Simulation summary

According to DFT-PBEsol, Sc4TaNb3O16 (space group C2) has an electron band mass of 2.11 m_0.
At the DFT (r2SCAN) level, NaLa2TlSe2S2 (space group P2/m) shows an electron band mass of 0.84 m_0.
According to DFT (r2SCAN), BaSrIn₄P₄ (space group P2/m) has an electron band mass of 0.09 m_0.
At the DFT-PBEsol level, SnZrBr₆ (space group R-3) shows an electron band mass of 0.51 m_0.